First-principles data

(001)-oriented Ca2Mg2As2O surface (I4/mmm, #139); r2SCAN meta-GGA; surface energy σ 0.5 J/m2
(010)-oriented IrIn surface (C2/m, #12); r2SCAN meta-GGA; surface energy σ 1.3 J/m2
SrMgO2 (Pnma), (201) surface; r2SCAN meta-GGA; surface energy σ 1.2 J/m2
(30-1)-oriented ordered AgAlSe0.5S1.5 surface (C2, #5); r²SCAN+rVV10; surface energy σ 0.7 J/m2
(131)-oriented ZrGa surface (Cmcm, #63); r2SCAN meta-GGA; surface energy σ 2.0 J/m2
(101)-oriented ordered Hg0.125Zn0.875SnAs2 surface (I-4, #82); r2SCAN meta-GGA (remark: may be polar); surface energy σ 0.7 J/m2
AlSiTe3 (P-31m), (10-13) surface; r2SCAN meta-GGA; surface energy σ 0.1 J/m2
(0001)-oriented Pt2InTe3 surface (P-3m1, #164); r²SCAN+rVV10; surface energy σ 0.3 J/m2
(01-12)-oriented LaScNiP2 surface (P-3m1, #164), non-spin-polarized; r2SCAN meta-GGA; surface energy σ 1.3 J/m2
(211)-oriented YNiRh2B surface (P4/mmm, #123), non-spin-polarized; r2SCAN meta-GGA; surface energy σ 2.4 J/m2
Zn16Si16Sb31P (C2), (10-1) surface; r2SCAN meta-GGA; surface energy σ 0.7 J/m2
Bi3Ta12SbO36 (Cm), (001) surface; r2SCAN meta-GGA; surface energy σ 0.9 J/m2
LiPd7 (Fm-3m), (331) surface; r2SCAN meta-GGA; surface energy σ 1.7 J/m2
(110)-oriented Mg2Rh3Ga surface (Cmmm, #65); r2SCAN meta-GGA; surface energy σ 1.9 J/m2
(321)-oriented Zr3Ru4In surface (Im-3m, #229); r2SCAN meta-GGA; surface energy σ 2.4 J/m2
(110)-oriented Mn3FeCo4 surface (P4/mmm, #123); r2SCAN meta-GGA; surface energy σ 2.5 J/m2
(10-13)-oriented ZrTiAl surface (P6_3/mmc, #194); r2SCAN meta-GGA; surface energy σ 2.0 J/m2
Ba5Sb2O2 (Pnma), (001) surface; r2SCAN meta-GGA; surface energy σ 0.5 J/m2
(101)-oriented BaCd11 surface (I4_1/amd, #141); r2SCAN meta-GGA; surface energy σ 0.7 J/m2
Y18AgCu5Si6S42 (R3), (0001) surface; r2SCAN meta-GGA (remark: may be polar); surface energy σ 0.9 J/m2
(11-23)-oriented ordered Mg0.8Zn0.2Se surface (R3m, #160); r2SCAN meta-GGA; surface energy σ 0.6 J/m2
(10-13)-oriented Mo2N surface (P6_3/mmc, #194); r2SCAN meta-GGA; surface energy σ 2.9 J/m2
(100)-oriented FeRu surface (Pm-3m, #221); r2SCAN meta-GGA; surface energy σ 2.8 J/m2
(010)-oriented V3CAs surface (Cmcm, #63); r²SCAN+rVV10; surface energy σ 2.0 J/m2